r2SCAN+rVV10 gives the reaction O-H* + O-GeCl3* → (O)2GeCl2* + HCl (later ligand exchange; following O-H* + GeCl4 → O-GeCl3* + HCl; the grafted Ge is bonded to one O of the surface) on amorphous SiO<sub>2</sub> with 4.1 OH groups per square nanometer (1.45 nm² surface cell) (remark: this method missed its lab check on barriers; a higher saddle may lie on the way; one patch of a glass that a learned potential made) a forward activation energy of 1.23 eV and a ΔE‡_rev (adsorbed products) of 0.81 eV. hybrid DFT (HSE06) predicts that Ta on Hf's site next to interstitial H in HfO2 (Pca21) (charge -1, spin 1/2, about C1 symmetry, nucleus: O with 1 Ta at 2.13 Å and 3 Hf at 2.19 to 2.25 Å, 2.13 Å from the atom with the most spin) (remark: the electron may be partly the host's own) has an isotropic ¹⁷O hyperfine constant A<sub>iso</sub> of 0.69 MHz, an axial component of the ¹⁷O hyperfine tensor, (A∥ − A<sub>iso</sub>)/2 of -4.34 MHz, a ¹⁷O C<sub>Q</sub> of 1.76 MHz, a η<sub>Q</sub> of 0.28, an atomic spin population (Voronoi partitioning) of 0.036 electrons and a p-orbital spin population in the atom's PAW sphere of 0.009 electrons.